First-principles data

## cubic Tl2SnF6 [Fm-3m, No. 225]
WC results
remark: doubtful: it includes the strain energy of another functional's geometry
ΔEf: -2.18 eV atom⁻¹